{"compound": "bond scission in SiH3CH3* to give CH3* and SiH3* on ZrSi2(021) with Si termination (axis convention c < a < b)", "method": "RPBE//rev-vdW-DF2", "remark": "not checked against measurements", "energy of reaction with all species adsorbed separately [eV]": -1.02}